{"formula": "Ba2IrO4", "sg": "I4/mmm, No. 139", "xc": "r2SCAN", "E_form [eV per atom]": -2.13}
{"formula": "Sc2AsSe", "sg": "R-3m, No. 166", "xc": "r2SCAN", "V/N [Å^3/atom]": 20.5}